{"compound": "orthorhombic Al2BN2P", "space_group": "Imm2, No. 44", "method": "PET-OMat-S (machine-learned potential)", "bulk elastic modulus [GPa]": 171}
{"compound": "cubic CaV2O4 (calcium vanadium oxide)", "space_group": "Fd-3m, No. 227", "method": "r2SCAN", "crystallographic density Dx [g/cm³]": 4.104, "⟨dNN⟩ [Å]": 2.057, "lattice constant a [Å]": 8.735, "⟨d⟩ from the Ca site to its 4 NNs [Å]": 2.163}
{"compound": "orthorhombic Al3Ga2PAs4", "space_group": "Imm2, No. 44", "system": "at 1 GPa", "method": "GFN1-xTB (tight binding)", "frequency of the lowest Γ-point optical mode (negative values denote imaginary frequencies) [cm^-1]": 53.48}
{"compound": "Sc3RhAl3Sn2", "space_group": "P-62m", "method": "r2SCAN", "lattice constant a [Å]": 6.978, "c-axis lattice parameter [Å]": 4.151, "crystallographic density Dx [g/cm³]": 5.276, "⟨dNN⟩ [Å]": 2.690}
{"compound": "rhombohedral Ag-Al compound AgAl4", "space_group": "R-3m, No. 166", "system": "+2% [11-20] uniaxial strain", "method": "HSEsol", "theoretical bandgap energy [eV]": 0.00}
{"compound": "rhombohedral In2Ga3NAs4", "space_group": "R3m, No. 160", "system": "(0001)-plane biaxial strain: +3%", "method": "HSE06", "strain energy [meV per atom]": 19.86, "⟨σ∥⟩ (tension positive) [GPa]": 4.444}
{"compound": "Cr3Si-type Mo3Sn", "system": "(001)-plane biaxial strain: -3%", "method": "HSE06", "remark": "without LO-TO splitting", "highest optical phonon frequency at Γ [cm^-1]": 284}
{"compound": "tetragonal CuSc2InN (copper scandium indium nitride)", "space_group": "P4/mmm, No. 123", "method": "MACE-MPA-0 (machine-learned potential)", "C44 [GPa]": 76.57, "polycrystalline Poisson's ratio ν (Hill average)": 0.217, "longitudinal sound velocity vl (polycrystalline) [km/s]": 5.230, "transverse elastic wave velocity in the polycrystal [km/s]": 3.144, "θD from elastic constants [K]": 411.8}
{"compound": "triclinic Cu2CdGeSe3S", "space_group": "P1, No. 1", "method": "HSE06", "remark": "doubtful: it includes the strain energy of another functional's geometry", "mixing enthalpy with respect to I-4 Cu2CdGeSe4 and I-4 Cu2CdGeS4 [meV per atom]": 3.224}
{"compound": "antiperovskite Ni3ZnC", "method": "r2SCAN", "atomic volume [Å³/atom]": 10.4}
{"compound": "rhombohedral CdHgS2 (cadmium mercury sulfide)", "space_group": "R3m, No. 160", "system": "at 1.5 GPa", "method": "HSE06", "theoretical bandgap energy [eV]": 1.06}
{"compound": "Nb2W2TiC5", "space_group": "P3m1", "method": "PBEsol", "atomic volume [Å³/atom]": 10.7}